formula & space group & system & theory & remark & result \\
\hline
amorphous In-Zn oxide (In:Zn = 5:1) & - & O atom (bonded to 3 In; 3.91 Å from the defect) at interstitial H (charge -1; as a hydroxyl; nearest metals Zn at 2.4 Å, Zn at 2.5 Å, In at 2.7 Å, In at 2.7 Å and In at 3.5 Å) & r2SCAN & not checked against measurements; a learned potential made the glass; it may ionize in a larger cell; metals trap two of the electrons, and in HSE06 such forms are almost never as stable as charge +1; includes a lasting rearrangement of the glass; without the cell's charged background, about 0.2 eV higher per unit of positive charge; with the core hole its sign may differ & initial-state contribution to the O 1s binding energy shift from the average over O atoms in the defect-free film -0.22 eV; initial-state O 1s core-level shift (CLS) from the same atom's binding energy in the pristine structure -0.11 eV \\
YMgGa & P$\bar{6}$2m, #189 & cell and coordinates from the r²SCAN meta-GGA & r2SCAN & - & ρ₀λ product along a (constant mean free path approximation) 175 ×10⁻¹⁶ Ω m²; resistivity–mean free path product for transport along c, constant-λ approximation 58.2 ×10⁻¹⁶ Ω m²; ρλ product (constant mean free path, from the direction-averaged conductivity) 105 ×10⁻¹⁶ Ω m² \\